{"compound": "TlCdAsBr6", "space_group": "P312", "system": "(11-20) surface, 13.9 Å film", "method": "PBEsol", "surface energy σ [J/m^2]": 0.12}
{"compound": "BaRhPdSb2", "space_group": "P4/nmm, no. 129", "system": "(100)-oriented surface, 7.0 Å slab", "method": "PET-MAD-S 1.6 (machine-learned potential)", "surface energy σ [J/m^2]": 0.75}
{"compound": "LiMgBN2", "space_group": "I-4m2, no. 119", "system": "(100)-oriented surface, 15.1 Å slab", "method": "HSE06", "surface energy σ [J/m^2]": 0.72}
{"compound": "NbW3Mo2", "space_group": "Imma, no. 74", "system": "(001)-oriented surface, 9.0 Å slab", "method": "PBEsol", "surface energy σ [J/m^2]": 3.24}
{"compound": "Mn2FePtNi2", "space_group": "P4mm, no. 99", "system": "(110)-oriented surface, 7.7 Å slab", "method": "r2SCAN", "surface energy σ [J/m^2]": 2.01}
{"compound": "CoPd3", "space_group": "I4/mmm, no. 139", "system": "(100)-oriented surface, 3.8 Å slab", "method": "MACE-MPA-0 (machine-learned potential)", "surface energy σ [J/m^2]": 1.47}
{"compound": "LiCaGaN2", "space_group": "P2_1/c, no. 14", "system": "(010)-oriented surface, 6.9 Å slab", "method": "r2SCAN+D4", "surface energy σ [J/m^2]": 1.56}
{"compound": "YScPt", "space_group": "P-62m, no. 189", "system": "(10-10)-oriented surface, 6.1 Å slab", "method": "PET-OMAD-S (machine-learned potential)", "surface energy σ [J/m^2]": 1.27}
{"compound": "SrLaCuSe3", "space_group": "P21/m", "system": "(010) surface, 8.2 Å film", "method": "r2SCAN+SOC", "remark": "doubtful: it includes the strain energy of another functional's geometry", "surface energy σ [J/m^2]": 0.70}
{"compound": "Ta2NbO6", "space_group": "P4_2/mnm, no. 136", "system": "(100)-oriented surface, 9.9 Å slab", "method": "LDA", "remark": "doubtful: it includes the strain energy of another functional's geometry", "surface energy σ [J/m^2]": 1.62}
{"compound": "TiPtAu", "space_group": "I4mm, no. 107", "system": "(110)-oriented surface, 7.1 Å slab", "method": "PBEsol", "surface energy σ [J/m^2]": 1.63}
{"compound": "SrGa2Al", "space_group": "Pnma, no. 62", "system": "(001)-oriented surface, 11.4 Å slab", "method": "HISS", "remark": "doubtful: it includes the strain energy of another functional's geometry", "surface energy σ [J/m^2]": 0.88}
{"compound": "MoAl", "space_group": "Fd-3m, no. 227", "system": "(001)-oriented surface, 7.7 Å slab", "method": "PET-MAD-S 1.6 (machine-learned potential)", "surface energy σ [J/m^2]": 2.55}
{"compound": "Ti3Rh2Pt2", "space_group": "C2/m, no. 12", "system": "(001)-oriented surface, 18.8 Å slab", "method": "r2SCAN+SOC", "remark": "doubtful: it includes the strain energy of another functional's geometry", "surface energy σ [J/m^2]": 2.07}
{"compound": "tristrontium diphosphide (Sr3P2)", "space_group": "P-3m1, no. 164", "system": "(10-10)-oriented surface, 4.4 Å slab", "method": "WC", "remark": "doubtful: it includes the strain energy of another functional's geometry", "surface energy σ [J/m^2]": 1.06}
{"compound": "copper silver sulfide (AgCuS)", "space_group": "Pnma, no. 62", "system": "(100)-oriented surface, 11.9 Å slab", "method": "BLYP+D3", "remark": "doubtful: it includes the strain energy of another functional's geometry", "surface energy σ [J/m^2]": 1.53}